formula, space group, system, experiment, functional, result
KBaMn₄P₄, Cmmm, -, -, "r2SCAN+DMFT at 600 K with a fixed double counting, paramagnetic", paramagnetic DMFT band gap 0.0 eV; largest equal-time local moment along one axis in DMFT 3.07 Bohr magnetons; long-time local moment from DMFT 2.63 Bohr magnetons
CrMn₂B₄, Immm, -, -, "PBEsol+DMFT at 600 K with a fixed double counting, paramagnetic", paramagnetic DMFT band gap 0.0 eV; effective mass enhancement from dynamical mean-field theory 3.46; DMFT electronic specific heat coefficient per formula unit 80.2 mJ/(mol K²); largest equal-time local moment along one axis in DMFT 2.36 Bohr magnetons; largest PM-state long-lived site magnetic moment along one axis calculated with DMFT 1.49 Bohr magnetons
Sc₄TiCo₅, P4/mmm, -, -, "PBEsol+DMFT at 600 K with a fixed double counting, paramagnetic", paramagnetic DMFT band gap 0.0 eV; effective mass enhancement from dynamical mean-field theory 1.55; DMFT electronic specific heat coefficient per formula unit 27.4 mJ/(mol K²); largest equal-time local moment along one axis in DMFT 1.61 Bohr magnetons; long-time local moment from DMFT 0.33 Bohr magnetons
B2 FeCo, Pm3̄m, -, "FeCo (phase not stated): band gap = 0 eV (metallic, no gap)", "PBEsol+DMFT at 600 K with a fixed double counting, paramagnetic", paramagnetic DMFT band gap 0.0 eV; largest equal-time local moment along one axis in DMFT 2.67 Bohr magnetons; long-time local moment from DMFT 2.40 Bohr magnetons
Fe₂Be, I4/mcm, -, -, "r2SCAN+DMFT at 600 K with a fixed double counting, paramagnetic", paramagnetic DMFT band gap 0.0 eV; largest equal-time local moment along one axis in DMFT 2.04 Bohr magnetons; largest PM-state long-lived site magnetic moment along one axis calculated with DMFT 1.11 Bohr magnetons
Mo₂MnB₂, P4/mbm, "double counting: fixed, kelvin: 600", -, "r2SCAN+DMFT at 600 K with a fixed double counting, paramagnetic", paramagnetic DMFT band gap 0.0 eV; largest equal-time local moment along one axis in DMFT 2.51 Bohr magnetons
NiV₂S₄, C2/m, -, -, "PBEsol+DMFT at 600 K with a fixed double counting, paramagnetic", paramagnetic DMFT band gap 0.0 eV; effective mass enhancement from dynamical mean-field theory 2.20; DMFT electronic specific heat coefficient per formula unit 43.0 mJ/(mol K²); largest equal-time local moment along one axis in DMFT 2.08 Bohr magnetons; largest PM-state long-lived site magnetic moment along one axis calculated with DMFT 1.00 Bohr magnetons
CoMnN₂, R3m, -, -, "r2SCAN+DMFT at 600 K, paramagnetic", paramagnetic DMFT band gap 0.0 eV
Ba₂MnS₃, Pnma, -, -, "r2SCAN+DMFT at 600 K with a fixed double counting, paramagnetic", paramagnetic DMFT band gap 1.9 eV; largest equal-time local moment along one axis in DMFT 4.50 Bohr magnetons; long-time local moment from DMFT 4.45 Bohr magnetons
Nb₃S₂, I4/mmm, -, -, "PBEsol+DMFT at 600 K with a fixed double counting, paramagnetic", paramagnetic DMFT band gap 0.0 eV; effective mass enhancement from dynamical mean-field theory 1.09; DMFT electronic specific heat coefficient per formula unit 4.6 mJ/(mol K²); instantaneous local moment from dynamical mean-field theory 1.693 Bohr magnetons; long-time local moment from DMFT 0.08 Bohr magnetons
Mn₁₃Si₃, P4mm, -, -, "PBEsol+DMFT at 600 K with a fixed double counting, paramagnetic", paramagnetic DMFT band gap 0.0 eV; largest equal-time local moment along one axis in DMFT 3.10 Bohr magnetons; largest PM-state long-lived site magnetic moment along one axis calculated with DMFT 2.59 Bohr magnetons
Ti2NbAl5, I4/mmm, -, -, "PBEsol+DMFT at 600 K with a fixed double counting, paramagnetic", paramagnetic DMFT band gap 0.0 eV; effective mass enhancement from dynamical mean-field theory 1.19; DMFT electronic specific heat coefficient per formula unit 15.0 mJ/(mol K²); largest equal-time local moment along one axis in DMFT 1.71 Bohr magnetons; largest PM-state long-lived site magnetic moment along one axis calculated with DMFT 0.23 Bohr magnetons
V₂SnC MAX phase, -, "double counting: fixed, bands: pbesol, kelvin: 600", -, "PBEsol+DMFT at 600 K with a fixed double counting, paramagnetic", paramagnetic DMFT band gap 0.0 eV; effective mass enhancement from dynamical mean-field theory 1.27; DMFT electronic specific heat coefficient per formula unit 8.6 mJ/(mol K²); largest PM-state long-lived site magnetic moment along one axis calculated with DMFT 0.23 Bohr magnetons; largest equal-time local moment along one axis in DMFT 1.82 Bohr magnetons
Mn₅Ga, Cmmm, -, -, "r2SCAN+DMFT at 600 K with a fixed double counting, paramagnetic", paramagnetic DMFT band gap 0.0 eV; largest equal-time local moment along one axis in DMFT 3.43 Bohr magnetons; largest PM-state long-lived site magnetic moment along one axis calculated with DMFT 3.15 Bohr magnetons
TiCo₅, Cmmm, -, -, "PBEsol+DMFT at 600 K with a fixed double counting, paramagnetic", paramagnetic DMFT band gap 0.0 eV; effective mass enhancement from dynamical mean-field theory 1.83; DMFT electronic specific heat coefficient per formula unit 57.6 mJ/(mol K²); largest equal-time local moment along one axis in DMFT 1.61 Bohr magnetons; largest PM-state long-lived site magnetic moment along one axis calculated with DMFT 0.57 Bohr magnetons
Ti₈Sb, I4/mmm, -, -, "r2SCAN+DMFT at 600 K with a fixed double counting, paramagnetic", paramagnetic DMFT band gap 0.0 eV; effective mass enhancement from dynamical mean-field theory 1.19; DMFT electronic specific heat coefficient per formula unit 26.8 mJ/(mol K²); largest equal-time local moment along one axis in DMFT 1.64 Bohr magnetons; largest PM-state long-lived site magnetic moment along one axis calculated with DMFT 0.14 Bohr magnetons
TiGeSb, P4/nmm, -, -, "r2SCAN+DMFT at 600 K with a fixed double counting, paramagnetic", paramagnetic DMFT band gap 0.0 eV; effective mass enhancement from dynamical mean-field theory 1.12; instantaneous local moment from dynamical mean-field theory 1.602 Bohr magnetons; long-time local moment from DMFT 0.06 Bohr magnetons
Ta3AlC2, P63/mmc, -, -, "r2SCAN+DMFT at 600 K with a fixed double counting, paramagnetic", paramagnetic DMFT band gap 0.0 eV; effective mass enhancement from dynamical mean-field theory 1.06; instantaneous local moment from dynamical mean-field theory 1.658 Bohr magnetons; long-time local moment from DMFT 0.00 Bohr magnetons
MoSi2-type FeAl₂, I4/mmm, "double counting: fixed, kelvin: 600", -, "r2SCAN+DMFT at 600 K with a fixed double counting, paramagnetic", paramagnetic DMFT band gap 0.0 eV; largest PM-state long-lived site magnetic moment along one axis calculated with DMFT 0.03 Bohr magnetons; largest equal-time local moment along one axis in DMFT 1.54 Bohr magnetons
Ni₃InSn₂, P6/mmm, -, -, "PBEsol+DMFT at 600 K with a fixed double counting, paramagnetic", paramagnetic DMFT band gap 0.0 eV; effective mass enhancement from dynamical mean-field theory 1.25; DMFT electronic specific heat coefficient per formula unit 5.3 mJ/(mol K²); largest equal-time local moment along one axis in DMFT 0.96 Bohr magnetons; largest PM-state long-lived site magnetic moment along one axis calculated with DMFT 0.05 Bohr magnetons
Ca₂RhIrO₆, C2/m, "double counting: fixed, bands: r2scan, kelvin: 600", -, "r2SCAN+DMFT at 600 K with a fixed double counting, paramagnetic", paramagnetic DMFT band gap 0.0 eV; effective mass enhancement from dynamical mean-field theory 1.02; largest PM-state long-lived site magnetic moment along one axis calculated with DMFT 0.09 Bohr magnetons; largest equal-time local moment along one axis in DMFT 1.13 Bohr magnetons
MnAlB, C2/m, -, -, "PBEsol+DMFT at 600 K with a fixed double counting, paramagnetic", paramagnetic DMFT band gap 0.0 eV; effective mass enhancement from dynamical mean-field theory 1.40; DMFT electronic specific heat coefficient per formula unit 3.7 mJ/(mol K²); largest equal-time local moment along one axis in DMFT 1.89 Bohr magnetons; largest PM-state long-lived site magnetic moment along one axis calculated with DMFT 0.20 Bohr magnetons
Mn₂Ni, Pnma, -, -, "PBEsol+DMFT at 600 K with a fixed double counting, paramagnetic", paramagnetic DMFT band gap 0.0 eV; largest equal-time local moment along one axis in DMFT 3.68 Bohr magnetons; largest PM-state long-lived site magnetic moment along one axis calculated with DMFT 3.52 Bohr magnetons
Hf2NbAl, Fm-3m, "double counting: fixed, bands: pbesol, kelvin: 600", -, "PBEsol+DMFT at 600 K with a fixed double counting, paramagnetic", paramagnetic DMFT band gap 0.0 eV; effective mass enhancement from dynamical mean-field theory 1.08; DMFT electronic specific heat coefficient per formula unit 9.7 mJ/(mol K²); largest PM-state long-lived site magnetic moment along one axis calculated with DMFT 0.23 Bohr magnetons; largest equal-time local moment along one axis in DMFT 1.67 Bohr magnetons